{"formula": "heavily lead-doped 3C-SiC (F-43m, doping concentration 3.0×10²¹ cm⁻³, 6.25% C-site substitution)", "case": "periodic array of neutral dopants, at the undoped r2SCAN lattice, no spin-orbit coupling", "xc": "HSE06 on r2SCAN geometries", "remark": "not checked against measurements; the doped cell is a semimetal; the valence band edge is ill-defined", "theoretical Pb p gap-level centroid, E − E_VBM [eV]": 0.91, "theoretical minimum energy of the Pb p in-gap band above the VBM [eV]": 0.86, "theoretical Pb p gap-level top, E − EV [eV]": 0.96, "degree of filling of the lead p level in the forbidden gap [%]": 100, "fraction of the Pb p level in the band gap residing on Pb [%]": 33}